Computed values

DFT (r2SCAN) predicts that TaV4Ru5 (No. 123) has an interband ε2 (3 eV) of 33 and an interband ε2 (5 eV) of 13.
DFT (r2SCAN) gives Li6Mg3Zn (No. 11) an interband ε2 (0.5 eV) of 77, an interband ε2 (0.75 eV) of 24, an interband ε2 (1 eV) of 11, an interband ε2 (1.25 eV) of 7.5, an interband ε2 (1.5 eV) of 9.4 and an interband ε2 (2 eV) of 13.
r2SCAN+rVV10 predicts that Y5PTe5 (No. 12) has an interband ε2 (3 eV) of 7.3 and an interband ε2 (5 eV) of 8.2.
DFT (r2SCAN) predicts that Nb2PtS5 (C2/m) has an interband ε2 (3 eV) of 9.8 and an interband ε2 (5 eV) of 10.
r2SCAN+rVV10 gives ZrF (R-3m) an interband ε2 (3 eV) of 11 and an interband ε2 (5 eV) of 5.7.
DFT (r2SCAN) gives Ir7Zn (No. 225) an interband ε2 (0.5 eV) of 162, an interband ε2 (0.75 eV) of 89, an interband ε2 (1 eV) of 61, an interband ε2 (1.25 eV) of 47, an interband ε2 (1.5 eV) of 39 and an interband ε2 (2 eV) of 29.
r2SCAN+rVV10 predicts that AgTe5 (Cmcm) has an interband ε2 (0.5 eV) of 165, an interband ε2 (0.75 eV) of 86, an interband ε2 (1 eV) of 45, an interband ε2 (1.25 eV) of 31, an interband ε2 (1.5 eV) of 26 and an interband ε2 (2 eV) of 16.
DFT (r2SCAN) predicts that Ti4CoRh3 (No. 123) has an interband ε2 (0.5 eV) of 94, an interband ε2 (0.75 eV) of 48, an interband ε2 (1 eV) of 34, an interband ε2 (1.25 eV) of 30, an interband ε2 (1.5 eV) of 25 and an interband ε2 (2 eV) of 16.
r2SCAN+rVV10 gives La6AgSe5 (C2/m) an interband ε2 (3 eV) of 5.5 and an interband ε2 (5 eV) of 5.6.
DFT (r2SCAN) predicts that Ta2Ni2Ir (No. 127) has an interband ε2 (3 eV) of 27 and an interband ε2 (5 eV) of 13.
DFT (r2SCAN) predicts that Pd6Au5Ga (No. 71) has an interband ε2 (0.5 eV) of 26, an interband ε2 (0.75 eV) of 31, an interband ε2 (1 eV) of 34, an interband ε2 (1.25 eV) of 31, an interband ε2 (1.5 eV) of 30 and an interband ε2 (2 eV) of 17.
DFT (r2SCAN) predicts that MgIrGa (No. 24) has an interband ε2 (3 eV) of 8.8 and an interband ε2 (5 eV) of 8.9.
DFT (r2SCAN) predicts that MnP-type PdGe has an interband ε2 (0.5 eV) of 44, an interband ε2 (0.75 eV) of 34, an interband ε2 (1 eV) of 29, an interband ε2 (1.25 eV) of 23, an interband ε2 (1.5 eV) of 22 and an interband ε2 (2 eV) of 22.
DFT (r2SCAN) gives Heusler Ir2MnAl (Fm-3m) an interband ε2 (0.5 eV) of 24, an interband ε2 (0.75 eV) of 20, an interband ε2 (1 eV) of 15, an interband ε2 (1.25 eV) of 18, an interband ε2 (1.5 eV) of 18 and an interband ε2 (2 eV) of 21.
DFT (r2SCAN) predicts that SrHg2 (No. 191) has an interband ε2 (3 eV) of 5.6 and an interband ε2 (5 eV) of 3.6.
DFT (r2SCAN) gives Mg3Cu2AgIn3 (No. 189) an interband ε2 (0.5 eV) of 148, an interband ε2 (0.75 eV) of 73, an interband ε2 (1 eV) of 48, an interband ε2 (1.25 eV) of 28, an interband ε2 (1.5 eV) of 23 and an interband ε2 (2 eV) of 27.